Within r2SCAN+rVV10, CaLa2N (space group P-3m1, no. 164) is found to have a C11 of 81.6 GPa, a C12 of 27.0 GPa, a C13 of 14.5 GPa, a C33 of 73.9 GPa, a C44 of 7.8 GPa and a C14 of -6.1 GPa. Within r2SCAN+rVV10, Rb3Sc2Cl9 (space group R-3c) is found to have a C11 of 40.8 GPa, a C12 of 14.3 GPa, a C13 of 9.3 GPa, a C33 of 34.8 GPa, a C44 of 4.1 GPa and a C14 of 0.0 GPa. Within r2SCAN meta-GGA, La2Rh2Zn (space group C2/c, no. 15) is found to have a C44 of 23.2 GPa, a C55 of 29.1 GPa, a C66 of 27.6 GPa, a C15 of -7.8 GPa, a C25 of 18.9 GPa and a C35 of 5.6 GPa. Within r2SCAN meta-GGA, Ag3ZnF6 (space group P21/c) is found to have a C46 of 7.1 GPa. Within r2SCAN+rVV10, La6SnP4 (space group Cmcm) is found to have a C11 of 104 GPa, a C12 of 54.9 GPa, a C13 of 40.0 GPa, a C22 of 93.9 GPa, a C23 of 44.8 GPa and a C33 of 104 GPa. triclinic CaHPO4 (space group P1, no. 1) was studied in r2SCAN meta-GGA, where its C11 equals 155 GPa, its C12 equals 50.3 GPa, its C13 equals 32.3 GPa, its C22 equals 157 GPa, its C23 equals 49.5 GPa and its C33 equals 147 GPa. C12H10Cl2N2Zn (space group P-1, no. 2) was studied in r2SCAN+rVV10, where its C11 equals 17.4 GPa, its C12 equals 11.5 GPa, its C13 equals 11.4 GPa, its C22 equals 25.4 GPa, its C23 equals 11.8 GPa and its C33 equals 19.5 GPa. Within r2SCAN+U, MgNiP2O7 (space group C2, no. 5) is found to have a C46 of 1.7 GPa. ordered NaInSe0.5S1.5 (space group C2, no. 5) was studied in r2SCAN+rVV10, where its C44 equals 7.0 GPa, its C55 equals 9.2 GPa, its C66 equals 11.6 GPa, its C15 equals -13.2 GPa, its C25 equals 0.1 GPa and its C35 equals -7.3 GPa. Within r2SCAN meta-GGA, Re2P5 (space group P-1) is found to have a C45 of 2.9 GPa, a C46 of 19.4 GPa and a C56 of -3.5 GPa. Within r2SCAN meta-GGA, anti-B-sesquioxide-type Mg3N2 (space group C2/m, no. 12) is found to have a C44 of 36.1 GPa, a C55 of 79.8 GPa, a C66 of 125 GPa, a C15 of 5.4 GPa, a C25 of 9.1 GPa and a C35 of -4.8 GPa. Within r2SCAN+rVV10, HgGa2Se3S (space group P1, no. 1) is found to have a C44 of 32.7 GPa, a C55 of 32.2 GPa, a C66 of 28.8 GPa, a C14 of 1.5 GPa, a C15 of -3.8 GPa and a C16 of 2.0 GPa. Within r2SCAN+U, CrV2O6 (space group P-1, no. 2) is found to have a C24 of -1.0 GPa, a C25 of 0.8 GPa, a C26 of 26.8 GPa, a C34 of -7.8 GPa, a C35 of 6.7 GPa and a C36 of 3.7 GPa. Within r2SCAN meta-GGA, CaPd4In3 (space group P4/mmm) is found to have a C11 of 169 GPa, a C12 of 59.0 GPa, a C13 of 92.1 GPa, a C33 of 127 GPa, a C44 of 42.3 GPa and a C66 of 18.3 GPa. Sc3TiNi4 (space group P4/mmm) was studied in r2SCAN meta-GGA, where its C11 equals 193 GPa, its C12 equals 100 GPa, its C13 equals 88.0 GPa, its C33 equals 205 GPa, its C44 equals 49.1 GPa and its C66 equals 53.1 GPa. C2H5N4Cl (space group P21) was studied in r2SCAN+rVV10, where its C44 equals 5.9 GPa, its C55 equals 6.9 GPa, its C66 equals 12.8 GPa, its C15 equals 2.3 GPa, its C25 equals -2.2 GPa and its C35 equals 0.2 GPa. Ca2Pt3Ge2 (space group C2/m) was studied in r2SCAN meta-GGA, where its C46 equals 0.1 GPa. A-type Dy2O3 was studied in r2SCAN meta-GGA, where its C11 equals 273 GPa, its C12 equals 156 GPa, its C13 equals 106 GPa, its C33 equals 188 GPa, its C44 equals 90.3 GPa and its C14 equals 52.7 GPa. Fe3Al (space group I4/mmm, no. 139) was studied in r2SCAN meta-GGA, where its C11 equals 212 GPa, its C12 equals 110 GPa, its C13 equals 143 GPa, its C33 equals 163 GPa, its C44 equals 139 GPa and its C66 equals 51.2 GPa. Ag2MgSiSe3S (space group Cm, no. 8) was studied in r2SCAN meta-GGA, where its C44 equals 18.1 GPa, its C55 equals 20.4 GPa, its C66 equals 10.0 GPa, its C15 equals -0.7 GPa, its C25 equals -0.6 GPa and its C35 equals -0.5 GPa. Sr2AgAu3 (space group Cm, no. 8) was studied in r2SCAN meta-GGA, where its C11 equals 83.8 GPa, its C12 equals 51.5 GPa, its C13 equals 37.4 GPa, its C22 equals 104 GPa, its C23 equals 52.6 GPa and its C33 equals 76.3 GPa. Within r2SCAN meta-GGA, La2Au4Al3Si (space group P-4m2) is found to have a C11 of 165 GPa, a C12 of 55.2 GPa, a C13 of 87.7 GPa, a C33 of 150 GPa, a C44 of 52.7 GPa and a C66 of 36.3 GPa. Within r2SCAN+rVV10, C4H6CuO5 (space group Pmn21, no. 31) is found to have a C44 of 14.8 GPa, a C55 of 16.3 GPa and a C66 of 11.0 GPa. Within r2SCAN meta-GGA, scheelite-type LuVO4 (space group I41/a, no. 88) is found to have a C16 of 29.8 GPa. Within r2SCAN+rVV10, C3H6S4 (space group P21/c, no. 14) is found to have a C46 of 0.3 GPa. C20H34N6NiO4 (space group P-1) was studied in r2SCAN+rVV10, where its C45 equals -3.3 GPa, its C46 equals 0.8 GPa and its C56 equals -3.1 GPa. Within r2SCAN+rVV10, C22H24O6S2 (space group P-1) is found to have a C45 of 1.2 GPa, a C46 of 0.3 GPa and a C56 of 0.8 GPa. Within r2SCAN meta-GGA, KSr4(BO3)3 (space group Ama2, no. 40) is found to have a C44 of 47.7 GPa, a C55 of 40.0 GPa and a C66 of 37.2 GPa. ZrPtZn (space group Cmcm, no. 63) was studied in r2SCAN meta-GGA, where its C11 equals 231 GPa, its C12 equals 144 GPa, its C13 equals 111 GPa, its C22 equals 201 GPa, its C23 equals 139 GPa and its C33 equals 243 GPa. Within r2SCAN+rVV10, HgO2 (space group Pbca) is found to have a C44 of 2.8 GPa, a C55 of 8.7 GPa and a C66 of 9.9 GPa. SrLaNi2Sn4 (space group Amm2) was studied in r2SCAN meta-GGA, where its C11 equals 136 GPa, its C12 equals 33.0 GPa, its C13 equals 64.1 GPa, its C22 equals 109 GPa, its C23 equals 52.7 GPa and its C33 equals 116 GPa. Within r2SCAN meta-GGA, SrPd6Si4 (space group P-6m2) is found to have a C11 of 218 GPa, a C12 of 122 GPa, a C13 of 128 GPa, a C33 of 192 GPa and a C44 of 55.2 GPa.